compound & system & method & remark & quadrupole coupling constant C_Q of ¹¹⁵In [MHz] & EFG asymmetry parameter η \\
\hline
amorphous InGaZnO4 of low density (5.24 g/cm³) & In atom (bonded to 5 O at 2.08 to 2.20 Å), defect-free, quenched sample 8 & r2SCAN meta-GGA & such values missed their lab check, which had only other elements; a learned potential made the glass & 155 & 0.29 \\